{"compound": "monolayer Sn2SeTe in the SnS structure, Sn and Se on top, Sn and Te at the bottom", "system": "relaxed from a polar start", "method": "HSE06 on r²SCAN+rVV10 geometries", "remark": "not checked against measurements", "in-plane component of the 2D polarization [pC/m]": 286, "ΔV (vacuum above minus vacuum below) [V]": 0.044, "effective charge per metal atom averaged over the polar displacement [e]": 5.2}
{"compound": "monolayer Si2SeTe in the SnS structure, Si and Se on top, Si and Te at the bottom", "system": "relaxed from a polar start", "method": "LDA", "remark": "not checked against measurements; rough, as the gap is nearly or fully closed; the polarization's branch is taken from another method; another form is lower than the polar one", "in-plane component of the 2D polarization [pC/m]": 392, "effective charge per metal atom averaged over the polar displacement [e]": 7.1}